DFT results

Within r2SCAN, RuLa₃Si₃ (#12) is found to have a rigidity modulus of 41 GPa and an E-modulus of 102 GPa.

Within r2SCAN, orthorhombic ZnSiN₂ (#33) is found to have a rigidity modulus of 127 GPa and an E-modulus of 318 GPa.

cubic perovskite PbRbCl₃ (#221) was studied in r2SCAN, where its rigidity modulus equals 10 GPa and its E-modulus equals 25 GPa.

Within r2SCAN, SnZnTi₆ (#187) is found to have a rigidity modulus of 43 GPa and an E-modulus of 115 GPa.

Within r2SCAN, Ga₄Ti₂Ho (#139) (no spin) is found to have a rigidity modulus of 62.9 GPa and an E-modulus of 158 GPa.

orthorhombic YLaO₃ (#62) was studied in r2SCAN, where its rigidity modulus equals 65 GPa and its E-modulus equals 170 GPa.

Within r2SCAN, TlInS2 (R-3m) is found to have a rigidity modulus of 26 GPa and an E-modulus of 66 GPa.

Lu3Y (P63/mmc) was studied in r2SCAN, where its rigidity modulus equals 34 GPa and its E-modulus equals 81 GPa.